{"compound": "La in place of Zr paired with a vacancy of O at the 180° domain wall on (010) in polar orthorhombic (Pca21) ZrO2", "system": "with the tetragonal pattern kept and the polar layers in register, charge +1, defect at (0, 0, 0) and (-0.25, -0.25, -0.25) of the non-polar parent's cell, 3-fold O site, one defect per 54 Å² of wall, wall moving with oxygen staying in its cation tetrahedron", "method": "HSE06 on r²SCAN+rVV10 geometries", "remark": "not checked against measurements", "Eb of the pristine domain wall (same wall area) [eV]": 0.041}
{"compound": "Y substituting for Hf paired with an O vacancy at the 180° domain wall on (010) in polar orthorhombic (Pca2₁) Hf0.5Zr0.5O2", "system": "Pbca-type DW (tetragonal-mode reversal, no polar-layer shift), alternating (001) cation planes, charge state +1, complex at (0, 0, 0) and (-0.25, -0.25, -0.25) of the nonpolar parent, 3-coordinate O site, 53 Å² of DW per complex, DW migration with O crossing the cation plane", "method": "r²SCAN on r²SCAN+rVV10 geometries", "remark": "not checked against measurements", "Eb of the pristine domain wall (same wall area) [eV]": 0.774}
{"compound": "Al_Hf at the 180° domain wall on (010) in polar orthorhombic HfO2 (space group Pca2_1)", "system": "with the tetragonal pattern reversed and the polar layers in register, which is locally Pbca, charge -1, defect at (0, 0, 0) of the non-polar parent's cell, one defect per 53 Å² of wall, wall moving with oxygen staying in its cation tetrahedron", "method": "PBEsol on r²SCAN+rVV10 geometries", "remark": "not checked against measurements", "Eb of the pristine domain wall (same wall area) [eV]": 1.937}
{"compound": "a vacancy of O at the 180° domain wall on (100) in polar orthorhombic (Pca21) Hf0.5Zr0.5O2", "system": "with the tetragonal pattern reversed and the polar layers in register, cations ordered in planes that alternate along c, charge +1, defect at (0.25, 0.75, 0.25) of the non-polar parent's cell, 3-fold O site, one defect per 51 Å² of wall, wall moving with oxygen crossing the cation plane", "method": "HSE06 on r²SCAN+rVV10 geometries", "remark": "not checked against measurements", "Eb of the pristine domain wall (same wall area) [eV]": 0.105}
{"compound": "Al substituting for Zr paired with an O vacancy at the 180° domain wall on (100) in polar orthorhombic (Pca2₁) ZrO2", "system": "tetragonal mode preserved across the wall, polar layers in registry, charge state +1, defect pair at (0, 0, 0) and (0.25, -0.25, 0.25) in the nonpolar parent cell, 3-fold coordinated O site, one pair per 51 Å² of wall, wall motion with O remaining inside its cation tetrahedron", "method": "PBEsol on r²SCAN+rVV10 geometries", "remark": "not checked against measurements; depends on the cell's width", "Eb of the pristine domain wall (same wall area) [eV]": 0.198}
{"compound": "Y_Hf at the 180° domain wall on (010) in polar orthorhombic HfO2 (space group Pca2_1)", "system": "with the tetragonal pattern reversed and the polar layers in register, which is locally Pbca, charge -1, defect at (0, 0, 0) of the non-polar parent's cell, one defect per 53 Å² of wall, wall moving with oxygen staying in its cation tetrahedron", "method": "r²SCAN on r²SCAN+rVV10 geometries", "remark": "not checked against measurements", "Eb of the pristine domain wall (same wall area) [eV]": 2.063}
{"compound": "N_O at the 180° domain wall on (100) in polar orthorhombic HfO2 (space group Pca2_1)", "system": "with the tetragonal pattern reversed and the polar layers in register, charge -1, defect at (0.25, 0.25, 0.25) of the non-polar parent's cell, 4-fold O site, one defect per 51 Å² of wall, wall moving with oxygen crossing the cation plane", "method": "r²SCAN on r²SCAN+rVV10 geometries", "remark": "not checked against measurements", "Eb of the pristine domain wall (same wall area) [eV]": 0.090}
{"compound": "Al_Hf at the 180° domain wall on (010) in polar orthorhombic Hf0.5Zr0.5O2 (space group Pca2_1)", "system": "tetragonal distortion pattern retained, polar layers in registry, cations ordered in alternating (001) planes, q = -1, defect at fractional coordinates (0, 0, 0) of the nonpolar parent, 53 Å² of wall per defect, wall migration without O atoms leaving their cation tetrahedra", "method": "PBEsol on r²SCAN+rVV10 geometries", "remark": "not checked against measurements", "Eb of the pristine domain wall (same wall area) [eV]": 0.127}
{"compound": "vacancy of O at the head-to-tail 90° domain wall on (011) in polar orthorhombic (Pca21) HfO2", "system": "a twin that exchanges b and c, by the operation (a,c,b), charge 0, defect at (0.25, 0.75, 0.75) of the non-polar parent's cell, 3-fold O site, one defect per 74 Å² of wall, wall moving with oxygen staying in its cation tetrahedron", "method": "LDA on r²SCAN+rVV10 geometries", "remark": "not checked against measurements", "Eb of the pristine domain wall (same wall area) [eV]": 0.088}
{"compound": "Sc_Hf at the 180° domain wall on (010) in polar orthorhombic Hf0.5Zr0.5O2 (space group Pca2_1)", "system": "tetragonal distortion pattern retained, polar layers in registry, cations ordered in alternating (001) planes, q = -1, defect at fractional coordinates (0, 0, 0) of the nonpolar parent, 53 Å² of wall per defect, wall migration without O atoms leaving their cation tetrahedra", "method": "r²SCAN on r²SCAN+rVV10 geometries", "remark": "not checked against measurements", "Eb of the pristine domain wall (same wall area) [eV]": 0.158}
{"compound": "La substituting for Hf paired with an O vacancy at the 180° domain wall on (100) in polar orthorhombic (Pca2₁) Hf0.5Zr0.5O2", "system": "tetragonal motif retained, polar layers lined up, [001] layered cation order, net defect charge +1 e, frac. coords (0, 0, 0) and (0.25, -0.25, -0.25) in the nonpolar parent, O site (CN 3), 51 Å² of DW per defect, DW migration via O displacement within its own cation tetrahedron", "method": "LDA on r²SCAN+rVV10 geometries", "remark": "not checked against measurements; depends on the cell's width", "Eb of the pristine domain wall (same wall area) [eV]": 0.293}
{"compound": "substitutional C on the N site at the 180° domain wall lying in the (21-30) plane of wurtzite AlN", "system": "IDB* wall with kinks 2½ cells apart that move as it steps, under +4% biaxial strain transverse to the polar axis, one defect of charge -1 per 83 Å² of wall", "method": "HSE06 on r²SCAN+rVV10 geometries", "remark": "not checked against measurements", "Eb of the pristine domain wall (same wall area) [eV]": 0.654}
{"compound": "a vacancy of Ba at the 180° domain wall on (100) in tetragonal BaTiO3", "system": "with a and b clamped to SrTiO3, charge -2, defect at (0, 0, 0) of the non-polar parent's cell, one defect per 65 Å² of wall, wall moving held flat", "method": "PBEsol on r²SCAN+rVV10 geometries", "remark": "not checked against measurements", "Eb of the pristine domain wall (same wall area) [eV]": 0.307}
{"compound": "nitrogen vacancy located in the (11-20) 180° domain wall of wurtzite-structure AlN", "system": "armchair inversion domain boundary, supercell charge +3, wall cross-section 107 Å² per defect, wall advancing without bending", "method": "HSE06 on r²SCAN+rVV10 geometries", "remark": "not checked against measurements", "Eb of the pristine domain wall (same wall area) [eV]": 2.017}
{"compound": "H_O at the 180° domain wall on (010) in polar orthorhombic Hf0.5Zr0.5O2 (space group Pca2_1)", "system": "cations ordered in alternating (001) layers, Pbca-type wall reversing the tetragonal pattern but keeping polar-layer registry, q = +1 defect on a 4-coordinate O site, (0.25, 0.25, 0.25) in the paraelectric parent cell, one per 53 Å² of wall, switching path with O going through the cation plane", "method": "r²SCAN on r²SCAN+rVV10 geometries", "remark": "not checked against measurements", "Eb of the pristine domain wall (same wall area) [eV]": 0.774}
{"compound": "N_O at the 180° domain wall on (010) in polar orthorhombic Hf0.5Zr0.5O2 (space group Pca2_1)", "system": "no sign change of the tetragonal order parameter at the wall, polar sheets in register, layer-by-layer cation order along c, charge -1 defect at (x, y, z) = (0.25, 0.25, 0.25) of the nonpolar parent cell, 4-fold O site, one every 53 Å² of wall, O remains in its metal tetrahedron during wall migration", "method": "r²SCAN+rVV10", "remark": "not checked against measurements", "Eb of the pristine domain wall (same wall area) [eV]": 0.141}
{"compound": "scandium replacing aluminum paired with a vacancy of nitrogen at the 180-degree domain wall on (21-30) in wurtzite AlN", "system": "IDB* model, kink interval 2½ cells, step mechanism: kink motion, charge: +1, sites: (0.333, 0.667, 0) and (-0.333, 0.333, 0) in nonpolar parent cell coordinates, wall area per defect: 82 Å²", "method": "HSE06 on r²SCAN+rVV10 geometries", "remark": "not checked against measurements", "Eb of the pristine domain wall (same wall area) [eV]": 1.011}
{"compound": "substitutional Hf on the Al site at the 180° domain wall lying in the (21-30) plane of wurtzite AlN", "system": "IDB*, kink density 1 per 2.5 cells, wall displacement via kink migration, charge +1, wall coverage one defect per 123 Å²", "method": "r²SCAN+rVV10", "remark": "not checked against measurements", "Eb of the pristine domain wall (same wall area) [eV]": 1.518}
{"compound": "C_O at the 180° domain wall on (010) in polar orthorhombic Hf0.5Zr0.5O2 (space group Pca2_1)", "system": "cations ordered in alternating (001) layers, Pbca-type wall reversing the tetragonal pattern but keeping polar-layer registry, q = -2 defect on a 3-coordinate O site, (0.25, 0.75, 0.25) in the paraelectric parent cell, one per 53 Å² of wall, switching path with O going through the cation plane", "method": "r²SCAN on r²SCAN+rVV10 geometries", "remark": "not checked against measurements", "Eb of the pristine domain wall (same wall area) [eV]": 0.774}
{"compound": "F in place of O at the 180° domain wall on (010) in polar orthorhombic (Pca21) HfO2", "system": "with the tetragonal pattern kept and the polar layers in register, charge +1, defect at (0.25, 0.75, 0.25) of the non-polar parent's cell, 3-fold O site, one defect per 53 Å² of wall, wall moving with oxygen staying in its cation tetrahedron", "method": "r²SCAN on r²SCAN+rVV10 geometries", "remark": "not checked against measurements", "Eb of the pristine domain wall (same wall area) [eV]": 0.282}
{"compound": "Y in place of Zr paired with a vacancy of O at the 180° domain wall on (010) in polar orthorhombic (Pca21) ZrO2", "system": "with the tetragonal pattern reversed and the polar layers in register, which is locally Pbca, charge +1, defect at (0, 0, 0) and (0.25, -0.25, -0.25) of the non-polar parent's cell, 3-fold O site, one defect per 54 Å² of wall, wall moving with oxygen crossing the cation plane", "method": "r²SCAN+rVV10", "remark": "not checked against measurements", "Eb of the pristine domain wall (same wall area) [eV]": 0.656}
{"compound": "Sc_Hf at the 180° domain wall on (100) in polar orthorhombic HfO2 (space group Pca2_1)", "system": "DW type: tetragonal pattern conserved with no polar-layer offset, charge: -1, defect position in nonpolar parent cell: (0, 0, 0), DW area per defect: 51 Å², DW motion: O stays in its cation tetrahedron", "method": "r²SCAN+rVV10", "remark": "not checked against measurements; depends on the cell's width", "Eb of the pristine domain wall (same wall area) [eV]": 0.308}
{"compound": "a vacancy of O at the 180° domain wall on (100) in polar orthorhombic (Pca21) ZrO2", "system": "with the tetragonal pattern reversed and the polar layers in register, charge +2, defect at (0.25, 0.25, 0.25) of the non-polar parent's cell, 4-fold O site, one defect per 51 Å² of wall, wall moving with oxygen crossing the cation plane", "method": "PBEsol on r²SCAN+rVV10 geometries", "remark": "not checked against measurements", "Eb of the pristine domain wall (same wall area) [eV]": 0.086}
{"compound": "Sc in place of Al paired with O in place of N at the 180° domain wall on (21-30) in wurtzite AlN", "system": "an IDB* with a kink every 2½ cells, whose step moves those kinks, charge +1, defect at (0.333, 0.667, 0) and (-0.333, 0.333, 0) of the non-polar parent's cell, one defect per 123 Å² of wall", "method": "r²SCAN on r²SCAN+rVV10 geometries", "remark": "not checked against measurements", "Eb of the pristine domain wall (same wall area) [eV]": 1.519}
{"compound": "Sr substituting for Hf paired with an O vacancy at the 180° domain wall on (010) in polar orthorhombic (Pca2₁) HfO2", "system": "tetragonal mode preserved across the wall, polar layers in registry, charge state 0, defect pair at (0, 0, 0) and (0.25, -0.25, 0.25) in the nonpolar parent cell, 3-fold coordinated O site, one pair per 53 Å² of wall, wall motion with O remaining inside its cation tetrahedron", "method": "r²SCAN on r²SCAN+rVV10 geometries", "remark": "not checked against measurements", "Eb of the pristine domain wall (same wall area) [eV]": 0.282}
{"compound": "Gd_Zr at the 180° domain wall on (010) in polar orthorhombic ZrO2 (space group Pca2_1)", "system": "DW type: tetragonal pattern conserved with no polar-layer offset, charge: -1, defect position in nonpolar parent cell: (0, 0, 0), DW area per defect: 54 Å², DW motion: O stays in its cation tetrahedron", "method": "PBEsol on r²SCAN+rVV10 geometries", "remark": "not checked against measurements", "Eb of the pristine domain wall (same wall area) [eV]": 0.098}
{"compound": "La substituting for Hf paired with an O vacancy at the 180° domain wall on (100) in polar orthorhombic (Pca2₁) HfO2", "system": "tetragonal mode preserved across the wall, polar layers in registry, charge state +1, defect pair at (0, 0, 0) and (0.25, -0.25, -0.25) in the nonpolar parent cell, 3-fold coordinated O site, one pair per 51 Å² of wall, wall motion with O remaining inside its cation tetrahedron", "method": "LDA on r²SCAN+rVV10 geometries", "remark": "not checked against measurements; depends on the cell's width", "Eb of the pristine domain wall (same wall area) [eV]": 0.316}